First-principles data

GGA-PBEsol predicts that hexagonal InAgNi2 (P-6m2, #187) (+1.5% equibiaxial strain in (0001)) has an a-axis lattice constant of 5.079 Å, a unit-cell edge length c of 8.651 Å, a crystal density of 8.767 g/cm^3, an average nearest-neighbor distance of 2.574 Å, a shortest In nearest-neighbour distance of 2.594 Å and a d_max from In to its first coordination shell of 3.286 Å. GGA-PBEsol gives monoclinic TlCu2Se2O10 (C2/m, #12) (-1.5% equibiaxial strain in (001)) an a-axis lattice constant of 9.315 Å, a lattice parameter b of 5.981 Å, a unit-cell edge length c of 8.854 Å, a crystal density of 4.899 g/cm^3, an average nearest-neighbor distance of 1.774 Å and a shortest O nearest-neighbour distance of 1.624 Å. PBE+D3(BJ) predicts that S (P3121) (+2.25% biaxial strain in the (0001) plane) has an a-axis lattice constant of 4.424 Å, a unit-cell edge length c of 4.395 Å, a crystal density of 2.144 g/cm^3, an average nearest-neighbor distance of 2.075 Å, a shortest S nearest-neighbour distance of 2.075 Å and a d_max from S to its first coordination shell of 2.075 Å. Experimentally, unstrained S (octahedral (orthorhombic), Fddd) has a density of 2.07 g/cm³ (273 K). GGA-PBE gives monoclinic Sn2Si2Ge3C (Cm, #8) (+3% equibiaxial strain in (100)) an a-axis lattice constant of 14.76 Å, a lattice parameter b of 3.997 Å, a unit-cell edge length c of 7.158 Å, a crystal density of 4.690 g/cm^3, an average nearest-neighbor distance of 2.321 Å and a shortest C nearest-neighbour distance of 2.083 Å. GGA-PBEsol predicts that hexagonal Pb2W (P6_222, #180) has an a-axis lattice constant of 5.460 Å, a unit-cell edge length c of 7.554 Å, a crystal density of 15.28 g/cm^3, an average nearest-neighbor distance of 2.958 Å, a shortest Pb nearest-neighbour distance of 2.958 Å and a d_max from Pb to its first coordination shell of 3.774 Å. GGA-PBE predicts that tetragonal Zr2Ba2N3F3 (P4mm, #99) (-0.5% equibiaxial strain in (001)) has an a-axis lattice constant of 4.288 Å, a unit-cell edge length c of 9.510 Å, a crystal density of 5.281 g/cm^3, an average nearest-neighbor distance of 2.255 Å, a shortest N nearest-neighbour distance of 1.913 Å and a d_max from N to its first coordination shell of 2.172 Å. GGA-PBE predicts that orthorhombic Al7Co3Ti6 (Pmm2, #25) has an a-axis lattice constant of 3.785 Å, a lattice parameter b of 3.985 Å, a unit-cell edge length c of 15.63 Å, a crystal density of 4.599 g/cm^3, an average nearest-neighbor distance of 2.655 Å and a shortest Co nearest-neighbour distance of 2.538 Å. GGA-PBE predicts that monoclinic NiCo3Si4 (P2_1, #4) (+4.5% equibiaxial strain in (100)) has an a-axis lattice constant of 4.309 Å, a lattice parameter b of 4.659 Å, a unit-cell edge length c of 9.323 Å, a crystal density of 6.172 g/cm^3, an average nearest-neighbor distance of 2.307 Å and a shortest Co nearest-neighbour distance of 2.298 Å.